DFT results

Calculations on La6RhBi3Se2 (C2/m, No. 12) with DFT (r2SCAN) yield a density of 7.31 g/cm³, an energy above competing phases of 68 meV/atom, a cohesive energy of 4.89 eV/atom and a states at Fermi level of 0.40 per eV per atom.

Calculations on Bi2B3Br3 (I4/mcm) with r2SCAN+rVV10 yield a density of 5.25 g/cm³, an energy above competing phases of 20 meV/atom and a cohesive energy of 3.94 eV/atom.